AgYS2 (R-3m), without spin polarization
functional: r2SCAN+rVV10
bulk modulus B: 74 GPa

LaNi2 (P6/mmm)
functional: DFT (PBE)
bulk modulus B: 87 GPa

AlU3O6(OH)6 (R-3)
functional: r2SCAN+U
bulk modulus B: 39 GPa

PbB2O3F2 (P-3)
functional: r2SCAN+rVV10
bulk modulus B: 70 GPa

Cr3Ni3SiP2 (P-62m)
functional: r2SCAN meta-GGA
bulk modulus B: 148 GPa

RbCd2Zn2Sb3 (P63/mmc)
functional: r2SCAN+rVV10
bulk modulus B: 35 GPa

La2Rh7 (R-3m)
functional: r2SCAN meta-GGA
bulk modulus B: 165 GPa

Mn3IrSi (P213)
functional: DFT (PBE)
bulk modulus B: 140 GPa

FeO2H (Pnnm)
functional: DFT (PBE)
bulk modulus B: 159 GPa
experimental value: FeO2H (goethite, Pnma): bulk modulus = 126 GPa (298 K, second-order Birch-Murnaghan fit, K' fixed at 4, 0-32 GPa, high-pressure X-ray diffraction)

Mn6RuOs (R-3m)
functional: r2SCAN meta-GGA
bulk modulus B: 138 GPa

Tl2PbO2 (Pnma)
functional: r2SCAN+rVV10
bulk modulus B: 24 GPa

CaMg3SiN4 (I41/a)
functional: r2SCAN meta-GGA
bulk modulus B: 129 GPa

TiNiAl (P-62m)
functional: r2SCAN meta-GGA
bulk modulus B: 157 GPa

Th3CdN (Pm-3m)
functional: r2SCAN meta-GGA
bulk modulus B: 95 GPa

LiBO2 (I-42d)
functional: r2SCAN+rVV10
bulk modulus B: 175 GPa

NdTaO4 (Cmc21)
functional: r2SCAN+rVV10
bulk modulus B: 143 GPa